Calculated properties

r2SCAN run on Ba2Co2SiGe (Imma, No. 74) (remark: doubtful: it includes the strain energy of another functional's geometry) finished: BaCoSi–BaCoGe mixing energy (P4/nmm endmembers as reference) = 3.637 meV/atom